DFT results

WP [P-6m2, No. 187] by LDA -> density of states within about 0.4 eV of the Fermi level 0.381 states/eV per atom
CrSe2 [Pa-3, No. 205] by LDA -> density of states within about 0.4 eV of the Fermi level 0.548 states/eV per atom, spin polarisation near the Fermi level -13.26 %, largest spin moment on one atom 2.414 μB
Ag6TeSe6 [R-3m, No. 166] by GGA-PBEsol -> density of states within about 0.4 eV of the Fermi level 0.433 states/eV per atom
nine-layer rhombohedral BaRuO3 by vdW-DF3-opt1 (remark: doubtful: the average over energy may be far from the value at the Fermi level itself, and can even change the other way) -> density of states within about 0.4 eV of the Fermi level 0.601 states/eV per atom
Cu2GeSeTe2 [Cm, No. 8] by r²SCAN -> density of states within about 0.4 eV of the Fermi level 0.266 states/eV per atom
Mo6RuAlC4 [P-6m2, No. 187], with the lattice vectors of Ti6RuAlC4 by HSE -> density of states within about 0.4 eV of the Fermi level 0.526 states/eV per atom
CoNi3Ga4Ge4 [I-42m], -1.2% uniaxial strain along [110] by LDA -> density of states within about 0.4 eV of the Fermi level 0.495 states/eV per atom
InAl5P4Bi2 [P3m1, No. 156] by SCAN -> density of states within about 0.4 eV of the Fermi level 0.167 states/eV per atom